First-principles data

Formula  System  Theory  Remark  Mean ICOHP in the unmodified structure for the back bonds to P that remain intact when surface In binds 2 added F and is lifted [eV]  Post-modification average ICOHP of the intact back-bonds to P from a raised surface In coordinated to 2 added F [eV]
clean InP(110) surface after uptake of 2.7 F atoms/nm²  periodic surface cell, 1.47 nm² in area  r2SCAN+rVV10  a rebuilt layer, which a real surface needn't reach; from a provisional projection  -5.07  -4.36